Al3PAsSb (Cm), +4.5% shear strain between [010] and [001]
functional: TPSSh
calculated direct band gap: 1.422 eV

BrH4N phase III, ε = +1.5% along [100], all other strain components zero
functional: HSE06+D3
calculated direct band gap: 5.594 eV
strain-induced change in total energy: 0.062 meV per atom
uniaxial tensile stress (negative in compression): 0.411 GPa